Computed values

crystal & symmetry & method & ΔH_f [eV per atom] \\
\hline
MnIrO4 & Cmmm & r2SCAN & -1.44 \\
TaSbO4 & P21/c & HSE06 & -2.23 \\
MgHf(BO3)2 & R-3 & r2SCANh & -3.09 \\
monoclinic TiB4 & C2/m, no. 12 & r2SCAN & -0.52 \\
cubic ZrSe2 & Fd-3m, no. 227 & r2SCAN+rVV10 & -1.56 \\
LiGaGeSe4 & I-4 & r2SCAN+rVV10 & -0.72 \\
rhombohedral HfTi2C2 & R-3m, no. 166 & r2SCAN & -0.84 \\
cubic Y3Pd20Si6 & Fm-3m, no. 225 & r2SCAN & -0.83 \\